DFT results

compound	system	theory	remark	activation energy of the reaction from the adsorbed state, from the local Arrhenius slope at 250 °C [eV]	base-10 logarithm of the Arrhenius A factor for reaction from the adsorbed precursor state in s⁻¹ at 250 °C	log k (base 10, k in s⁻¹) for the surface reaction from the adsorbed state at 250 °C	common logarithm of the rate coefficient for the reverse process (per second) at 250 °C	log10 of the reaction probability per impingement at T = 250 °C
noncrystalline SiO₂ with a surface Si-CH₃ concentration of 4.1 per nm²	reaction Mo(CO)6 → Mo(CO)5* + CO, 10 Pa gas pressure, 1.45 nm² cell	transition-state theory on r2SCAN+rVV10	this method missed its lab check on sticking probabilities; may include the release of crowding strain; one patch of a glass that a learned potential made; the slab may have a lower form	1.35	13.7	0.7	9.3	-11.8